{"formula": "Al7BN8", "sg": "Cm", "case": "Pt on B's site, an ordered alloy", "xc": "HSE06", "distance from the Pt atom to its nearest neighbour, N (charge -1) [Å]": 2.09, "displacement of the Pt atom from the lattice site (charge -1) [Å]": 0.39, "distance from the Pt atom to its nearest neighbour, N (charge -2) [Å]": 2.17, "displacement of the Pt atom from the lattice site (charge -2) [Å]": 0.40, "distance from the Pt atom to its nearest neighbour, N (charge -3) [Å]": 2.15, "displacement of the Pt atom from the lattice site (charge -3) [Å]": 0.57}
{"formula": "ScAl7N8", "sg": "Cm", "case": "Pt_i center, an ordered alloy", "xc": "DD-RSH-CAM", "remark": "this charge state isn't settled", "distance from the Pt atom to its nearest neighbour, N (charge +4) [Å]": 2.01, "distance from the Pt atom to its nearest neighbour, N (charge +1) [Å]": 1.88, "distance from the Pt atom to its nearest neighbour, N (charge 0) [Å]": 1.99, "distance from the Pt atom to its nearest neighbour, N (charge -2) [Å]": 2.13}